Crystal	Symmetry	Method	Refractive index at 589 nm (at 36° from a)	Refractive index at 589 nm (along b)	Refractive index at 589 nm (at 35° from c)
Cs3TlV2Cl9	C2/m	r2SCAN+U+rVV10 shifted to the HSE06 gap	1.57	1.92	1.92